Simulation summary

compound	space group	system	functional	result
4H-SiC	P6_3mc	nearest-neighbor Sc_Si–C_Si pair, 4H polytype, charge 0, Cs symmetry	r2SCAN meta-GGA	carbon–carbon bond distance (shortest in the defect centre) 1.418 Å; net μ_spin 1 μB
monoclinic HfO2	P2_1/c	nearest-neighbor C_O–C_O pair, charge 0, at a 4-fold site of O and a 3-fold site of O, C1 symmetry	HSE06 at r2SCAN's lattice	length of the defect's C-C bond 1.383 Å